According to r2SCAN+rVV10, the band of the skeletal bend at Ti bonded to three N and three O (mixed with the motion of the slab's own bonds; 4 modes per cell) on TiN(111) surface with a complete O layer in place of the next N layer and H on a third of the O atoms (computational cell 0.9 nm² in area) (remark: an idealized termination; less sure, as it couples to atoms that were held) has a fraction of the band's vibrational character from the assigned motion of 64 %.